- tetragonal Mg3Y2Sc (#123), (110) surface plane, d_slab = 5.2 Å: DFT-PBEsol work function 3.51 eV
- orthorhombic ScNiGa2 (#63), (001) surface plane, d_slab = 6.4 Å: DFT (r2SCAN) mean distance to the nearest neighbour 2.465 Å, distance between the film's outermost nuclei 5.518 Å, shortest distance between two atoms 2.406 Å